Calculated properties

When thermal ALD of Cu on Cu(111) from [Cu(N,N'-diisopropylacetamidinate)]2, then SiH4 (doses: 10 Pa for 2 s then 100 Pa for 10 s, with 5 s purges, iPr-amd: N,N'-diisopropylacetamidinate) is calculated with a mean-field microkinetic model on RPBE//rev-vdW-DF2 (worse than guessing on published processes) (remark: this model missed its lab check; the precursor already loosens a ligand as it lands; the model has no sink for the precursor's carbon, so any that stays limits growth; no growth of Cu, with solid Si favoured; that may be false, as this functional puts deposition too far uphill), the net Cu growth per cycle (200 °C) is 0.00 atoms/nm² and the net Cu growth per cycle (300 °C) is 0.00 atoms/nm².